rhombohedral Hf₄TiCN₄ in R3m (+0.75% uniaxial strain along [11-20]) was studied in PBE, where its electronic density of states near the Fermi level (within about 0.2 eV) equals 0.305 states/eV per atom, its strain energy per atom equals 0.703 meV atom⁻¹ and its uniaxial stress (tension positive) equals 2.768 GPa.
Within PBEsol, orthorhombic titanium niobium vanadium nitride (Ti₂NbVN₄) in Pmmm (-3% biaxial strain in the (001) plane) is found to have an electronic density of states near the Fermi level (within about 0.2 eV) of 0.530 states/eV per atom, a strain energy per atom of 33.25 meV atom⁻¹ and a mean in-plane normal stress in the tension-positive convention of -19.24 GPa.
hexagonal tungsten nitride (WN) in P6₃mc was studied in PBE, where its electronic density of states near the Fermi level (within about 0.2 eV) equals 0.695 states/eV per atom and its mean Fermi speed equals 3.916 10⁵ m/s.
tetragonal intermetallic CoCuAl₂ in P4/mmm was studied in PBEsol, where its electronic density of states near the Fermi level (within about 0.2 eV) equals 0.528 states/eV per atom, its mean Fermi speed equals 4.587 10⁵ m/s, its G_H equals 71.90 GPa, its Hill-averaged Young's modulus equals 188.0 GPa, its elastic stiffness constant C11 equals 298.9 GPa and its elastic stiffness constant C12 equals 51.61 GPa.